First-principles data

| formula | system | theory | remark | result |
|---|---|---|---|---|
| reaction Ru(dmbd)(CO)3* → Ru(dmbd)(CO)2* + CO* on Ru(0001) precovered with 7.5 NH per nm² | 1.59 nm² cell, dmbd: 2,3-dimethylbutadiene | harmonic transition-state theory on RPBE//rev-vdW-DF2 | may be too fast, as any rise to the separated fragments isn't counted; the reactant is unbound in this method, so this means little | log10 of the forward rate constant in s⁻¹ (200 °C) 13.0; log10 of the forward rate constant in s⁻¹ (300 °C) 13.1; log10 of the forward rate constant in s⁻¹ (400 °C) 13.1 |
| dissociation of adsorbed SiH2 into adsorbed SiH and H on Mo(110) | - | harmonic transition-state theory on RPBE//rev-vdW-DF2 | - | log10 of the forward rate constant in s⁻¹ (200 °C) 11.4; log10 of the forward rate constant in s⁻¹ (300 °C) 11.7; log10 of the forward rate constant in s⁻¹ (400 °C) 11.8; log10 of the backward rate constant in s⁻¹ (300 °C, per site at unit coverages) 8.8 |